DFT results

Formula & Symmetry & System & Theory & Result \\
\hline
stannic oxide & #60 & in the PbO$_{2}$ lattice & r²SCAN & average nearest-neighbor distance ⟨d$_{NN}$⟩ 2.140 Å; average Sn-site bond length (6 nearest neighbors) 2.163 Å \\
Ge1 Si7 W4 & #6 & [100], [010] shear strain component = +5.4% & PBE & average nearest-neighbor distance ⟨d$_{NN}$⟩ 2.590 Å; shortest W nearest-neighbour distance 2.585 Å; longest W–X distance (X = first-shell neighbor) 2.710 Å \\
Al1 As1 Ga1 Sb1 & #160 & [0001], [1$\bar{1}$00] shear strain component = +4.5% & PBEsol & average nearest-neighbor distance ⟨d$_{NN}$⟩ 2.513 Å; shortest Sb nearest-neighbour distance 2.604 Å; longest Sb–X distance (X = first-shell neighbor) 2.645 Å \\
PdTe2 & P-3m1 & +3.6% biaxial strain in the (0001) plane, other dimensions held & PBEsol & average nearest-neighbor distance ⟨d$_{NN}$⟩ 2.741 Å; shortest Pd nearest-neighbour distance 2.741 Å; longest Pd–X distance (X = first-shell neighbor) 2.741 Å \\
YAg3B & Pm-3m & on the lattice of YRh3B & PBEsol & average nearest-neighbor distance ⟨d$_{NN}$⟩ 2.247 Å; average Ag-site bond length (2 nearest neighbors) 2.075 Å \\
Cu2 Ge1 O4 Sn1 & #99 & in the Cu$_{2}$CdSnO$_{4}$ lattice & rev-vdW-DF2 & average nearest-neighbor distance ⟨d$_{NN}$⟩ 2.014 Å; average Ge-site bond length (4 nearest neighbors) 2.143 Å \\
niobium(IV) selenide & - & two-dimensional structure & PBEsol & average nearest-neighbor distance ⟨d$_{NN}$⟩ 2.586 Å; out-of-plane distance between the outermost atoms 3.342 Å; unit-cell parameter a 3.418 Å; average Nb-site bond length (6 nearest neighbors) 2.586 Å \\
Br1 N1 Zn2 & - & two-dimensional structure, +1% in-plane biaxial strain & PBE & average nearest-neighbor distance ⟨d$_{NN}$⟩ 2.114 Å; out-of-plane distance between the outermost atoms 3.647 Å; shortest Zn nearest-neighbour distance 1.905 Å; longest Zn–X distance (X = first-shell neighbor) 2.071 Å \\